Calculated properties

Calculations on P replacing N complexed with interstitial H (P_N–H_i) in gallium nitride (Cs geometry, charge q = +1) with PBEsol at r2SCAN's lattice (remark: the structure may be metastable in r2SCAN) yield a hydrogen–nitrogen bond distance in the defect center of 1.038 angstrom. With HSE06 at r2SCAN's lattice, we obtain for a vacant B site complexed with interstitial H (Va_B–H_i) in boron nitride (space group #216) (C3v-symmetric defect, net charge 0) a hydrogen–nitrogen bond distance in the defect center of 1.020 angstrom and a H···N distance from the defect H atom to the nearest acceptor it points toward of 2.015 angstrom.